Simulation summary

- oxidation of the Ge–Te bond in the GeTe cluster model GeH2(OH)-TeGeH3 by Br2 in aqueous solution, with 3 more explicit water molecules and 1 mol dm⁻³ etchant, oxidation in more than one step, not the most favourable route found: ωB97M-V/C-PCM//B3LYP-D4 (remark: this method missed its lab check; rough, as a constrained structure stands in for a saddle) effective activation Gibbs energy at 25 °C (maximum rise above the lowest preceding minimum, reactants included) 54.9 kJ/mol